First-principles data

When W on Al's site in wurtzite AlN (space group P63mc) (charge +1, 2 unpaired electrons, no free-carrier scattering, averaged over directions) is calculated with r²SCAN + T-matrix and Boltzmann transport (remark: this method missed its lab check on dopants that give free carriers; the defect's scattering is probably a little low; leaves out scattering by the defect's spin or reorientation), the n_defect for a 10% reduction in κL at 300 K is 1.4e+18 per cm³ and the n_defect for a 50% reduction in κL at 300 K is 3.3e+19 per cm³.

When an iron-for-gallium substitution (Fe_Ga) in IGZO (ZnInGaO4) (space group R3m) (ordered model, charge +1, 4 unpaired electrons, no free-carrier scattering, averaged over directions) is calculated with PBEsol (partly with r²SCAN force constants) + T-matrix and Boltzmann transport (remark: the same calculation in r2SCAN missed its lab check on dopants that give free carriers; the defect's scattering is probably a little low; leaves out scattering by the defect's spin or reorientation; the change in the bonds probably reaches beyond the atoms calculated; the real, disordered material conducts heat much less well), the n_defect for a 10% reduction in κL at 300 K is 3.3e+20 per cm³.

We ran HSE06 (partly with r²SCAN force constants) + T-matrix and Boltzmann transport on a substitutional cerium impurity (Ce_C) in diamond (carbon) (charge +2, no free-carrier scattering) (remark: the same calculation in r2SCAN missed its lab check on dopants that give free carriers; from a small supercell, whose images affect the defect strongly) and found that its n_defect for a 10% reduction in κL at 300 K is 7.8e+17 per cm³ and its n_defect for a 50% reduction in κL at 300 K is 1.2e+19 per cm³.

When a vanadium-for-silicon substitution in 3C-carborundum (charge +1, no free-carrier scattering) is calculated with r²SCAN + T-matrix and Boltzmann transport (remark: this method missed its lab check on dopants that give free carriers; the defect's scattering is probably a little low; may not be converged in the phonon mesh), the n_defect for a 10% reduction in κL at 300 K is 7.7e+18 per cm³ and the n_defect for a 50% reduction in κL at 300 K is 1.6e+20 per cm³.

When a potassium-for-gallium substitution (K_Ga) in gallium(III) nitride (GaN) (charge -2, no free-carrier scattering, averaged over directions) is calculated with r²SCAN + T-matrix and Boltzmann transport (remark: this method missed its lab check on dopants that give free carriers; the defect's scattering is probably a little low), the n_defect for a 10% reduction in κL at 300 K is 3.9e+18 per cm³ and the n_defect for a 50% reduction in κL at 300 K is 5.5e+19 per cm³.

When an antimony-for-germanium substitution (Sb_Ge) in zincblende Ge0.5Si0.5 (ordered model, charge +1, no free-carrier scattering) is calculated with r²SCAN + T-matrix and Boltzmann transport (remark: this method missed its lab check on dopants that give free carriers; the real, disordered material conducts heat much less well), the n_defect for a 10% reduction in κL at 300 K is 1.1e+19 per cm³ and the n_defect for a 50% reduction in κL at 300 K is 1.6e+20 per cm³.

When In on Sn's site in rutile SnO2 (space group P42/mnm) (charge -1, no free-carrier scattering, averaged over directions) is calculated with r²SCAN + T-matrix and Boltzmann transport (remark: this method missed its lab check on dopants that give free carriers; the defect's scattering is probably a little low), the n_defect for a 10% reduction in κL at 300 K is 1.7e+20 per cm³.

We ran PBEsol (partly with r²SCAN force constants) + T-matrix and Boltzmann transport on a boron-for-arsenic substitution (B_As) in indium(III) arsenide (InAs) (charge -2, no free-carrier scattering) (remark: the same calculation in r2SCAN missed its lab check on dopants that give free carriers; the defect's scattering is probably a little low; the host's gap nearly or wholly closes in this functional) and found that its n_defect for a 10% reduction in κL at 300 K is 2.5e+19 per cm³ and its n_defect for a 50% reduction in κL at 300 K is 4.5e+20 per cm³.

We ran r²SCAN + T-matrix and Boltzmann transport on a cadmium-for-zinc substitution (Cd_Zn) in zinc(II) oxide (ZnO) (neutral, averaged over directions) (remark: this method missed its lab check) and found that its n_defect for a 10% reduction in κL at 300 K is 1.6e+19 per cm³ and its n_defect for a 50% reduction in κL at 300 K is 3.8e+20 per cm³.

When a cobalt-for-boron substitution (Co_B) in zincblende boron nitride (charge -1, 3 unpaired electrons, no free-carrier scattering) is calculated with PBEsol (partly with r²SCAN force constants) + T-matrix and Boltzmann transport (remark: the same calculation in r2SCAN missed its lab check on dopants that give free carriers; the defect's scattering is probably a little low; leaves out scattering by the defect's spin or reorientation), the n_defect for a 10% reduction in κL at 300 K is 3.3e+18 per cm³ and the n_defect for a 50% reduction in κL at 300 K is 6.2e+19 per cm³.

When Au on In's site in bixbyite In2O3 (space group Ia-3) (S6-symmetric In site, charge +2, no free-carrier scattering) is calculated with r²SCAN + T-matrix and Boltzmann transport (remark: this method missed its lab check on dopants that give free carriers; the defect's scattering is probably a little low), the n_defect for a 10% reduction in κL at 300 K is 1.1e+20 per cm³.

When Si on As's site in zinc-blende AlAs (space group F-43m) (charge -1, no free-carrier scattering) is calculated with PBEsol (partly with r²SCAN force constants) + T-matrix and Boltzmann transport (remark: the same calculation in r2SCAN missed its lab check on dopants that give free carriers; the defect's scattering is probably a little low), the n_defect for a 10% reduction in κL at 300 K is 2.3e+19 per cm³ and the n_defect for a 50% reduction in κL at 300 K is 3.5e+20 per cm³.

We ran r²SCAN + T-matrix and Boltzmann transport on a titanium-for-gallium substitution (Ti_Ga) in gallium(III) phosphide (GaP) (charge +1, no free-carrier scattering) (remark: this method missed its lab check on dopants that give free carriers; the defect's scattering is probably a little low) and found that its n_defect for a 10% reduction in κL at 300 K is 6.6e+18 per cm³ and its n_defect for a 50% reduction in κL at 300 K is 9e+19 per cm³.

When the lithium interstitial (Li_i) in germanium (Ge) (charge +1, no free-carrier scattering) is calculated with r²SCAN + T-matrix and Boltzmann transport (remark: this method missed its lab check on dopants that give free carriers), the n_defect for a 10% reduction in κL at 300 K is 9.7e+19 per cm³.

When an yttrium-for-aluminum substitution (Y_Al) in corundum (aluminium oxide) (neutral, averaged over directions) is calculated with PBEsol (partly with r²SCAN force constants) + T-matrix and Boltzmann transport (remark: the same calculation in r2SCAN missed its lab check), the n_defect for a 10% reduction in κL at 300 K is 2e+19 per cm³ and the n_defect for a 50% reduction in κL at 300 K is 3.8e+20 per cm³.

When interstitial H in β-Si3N4 (space group P63/m) (charge +1, no free-carrier scattering, averaged over directions) is calculated with HSE06 (partly with r²SCAN force constants) + T-matrix and Boltzmann transport (remark: the same calculation in r2SCAN missed its lab check on dopants that give free carriers; the defect's scattering is probably a little low; this method makes the pure crystal's conductivity far too high; a defect's relative effect may be much too large), the n_defect for a 10% reduction in κL at 300 K is 6.6e+19 per cm³.

When Re on Si's site in diamond cubic Si (space group Fd-3m) (charge -1, no free-carrier scattering) is calculated with PBEsol (partly with r²SCAN force constants) + T-matrix and Boltzmann transport (remark: the same calculation in r2SCAN missed its lab check on dopants that give free carriers; from a small supercell, whose images affect the defect strongly), the n_defect for a 10% reduction in κL at 300 K is 1.7e+18 per cm³ and the n_defect for a 50% reduction in κL at 300 K is 4.6e+19 per cm³.

When a phosphorus-for-gallium substitution (P_Ga) in alpha-gallia (space group R-3c) (neutral, averaged over directions) is calculated with PBEsol (partly with r²SCAN force constants) + T-matrix and Boltzmann transport (remark: the same calculation in r2SCAN missed its lab check), the n_defect for a 10% reduction in κL at 300 K is 7.8e+19 per cm³.

We ran PBEsol (partly with r²SCAN force constants) + T-matrix and Boltzmann transport on a ruthenium-for-boron substitution (Ru_B) in zincblende boron monophosphide (space group F-43m) (charge +1, no free-carrier scattering) (remark: the same calculation in r2SCAN missed its lab check on dopants that give free carriers; from a small supercell, whose images affect the defect strongly) and found that its n_defect for a 10% reduction in κL at 300 K is 1.1e+18 per cm³ and its n_defect for a 50% reduction in κL at 300 K is 3e+19 per cm³.

We ran PBEsol (partly with r²SCAN force constants) + T-matrix and Boltzmann transport on Ni on Mg's site in MgO (space group Fm-3m) (charge +2, no free-carrier scattering) (remark: the same calculation in r2SCAN missed its lab check on dopants that give free carriers; the defect's scattering is probably a little low) and found that its n_defect for a 10% reduction in κL at 300 K is 4.2e+19 per cm³ and its n_defect for a 50% reduction in κL at 300 K is 7.3e+20 per cm³.

We ran r²SCAN + T-matrix and Boltzmann transport on a fluorine-for-arsenic substitution (F_As) in cubic boron monoarsenide (neutral, F relaxed off the site) (remark: this method missed its lab check) and found that its n_defect for a 10% reduction in κL at 300 K is 3e+17 per cm³ and its n_defect for a 50% reduction in κL at 300 K is 3e+18 per cm³.

We ran r²SCAN + T-matrix and Boltzmann transport on a titanium-for-indium substitution (Ti_In) in indium(III) phosphide (InP) (charge +1, no free-carrier scattering) (remark: this method missed its lab check on dopants that give free carriers; the defect's scattering is probably a little low) and found that its n_defect for a 10% reduction in κL at 300 K is 5.4e+18 per cm³ and its n_defect for a 50% reduction in κL at 300 K is 7e+19 per cm³.

We ran PBEsol (partly with r²SCAN force constants) + T-matrix and Boltzmann transport on a magnesium-for-zinc substitution (Mg_Zn) in zinc(II) selenide (ZnSe) (neutral) (remark: the same calculation in r2SCAN missed its lab check) and found that its n_defect for a 10% reduction in κL at 300 K is 1.2e+20 per cm³.

When a strontium-for-gallium substitution (Sr_Ga) in gallium(III) arsenide (GaAs) (charge -1, Sr relaxed off the site, no free-carrier scattering) is calculated with HSE06 (partly with r²SCAN force constants) + T-matrix and Boltzmann transport (remark: the same calculation in r2SCAN missed its lab check on dopants that give free carriers; the defect's scattering is probably a little low; from a small supercell, whose images affect the defect strongly), the n_defect for a 10% reduction in κL at 300 K is 2.2e+18 per cm³ and the n_defect for a 50% reduction in κL at 300 K is 4.9e+19 per cm³.